DFT results

Compound & Space group & Case & Method & Remark & Result \\
\hline
tetragonal YRu$_{2}$GeSi & I4mm, #107 & (100) face, film thickness 6.2 Å & r2SCAN+rVV10 & - & mean density of states in a window of roughly ±0.2 eV centred on E$_{F}$ 0.646 states/eV per atom \\
PtTa$_{2}$Se$_{6}$ & - & isolated sheet & r²SCAN & - & unit-cell edge length a 3.401 angstrom; b 19.05 angstrom; separation of the outermost nuclei along the surface normal 3.868 angstrom \\
orthorhombic ZrTiTaGe$_{2}$ & Cmmm, #65 & - & MS2 & doubtful: it includes the strain energy of another functional's geometry & formation energy -0.73 eV per atom \\
rhombohedral LuGaB$_{2}$O$_{6}$ & R$\bar{3}$, #148 & - & SevenNet-l3i5 (machine-learned potential) & - & Hill shear modulus 78.51 GPa; VRH-averaged elastic modulus E 203.1 GPa; elastic constant C$_{11}$ 332.7 GPa; elastic constant C$_{12}$ 130.6 GPa; elastic constant C$_{13}$ 99.18 GPa; elastic constant C$_{33}$ 205.6 GPa \\